First-principles data

formula & space group & method & potassium 3p occupation number per atom & normalized first moment of the occupied K 3p projected density of states about the VBM [eV] & oxygen 2p occupation number per atom & normalized first moment of the occupied O 2p projected density of states about the VBM [eV] & fluorine 2p occupation number per atom & normalized first moment of the occupied F 2p projected density of states about the VBM [eV] \\
\hline
K$_{4}$OF$_{2}$ & Pbam, No. 55 & DFT (r2SCAN) & 6.0 & -13.49 & 5.4 & -0.17 & 5.8 & -4.21 \\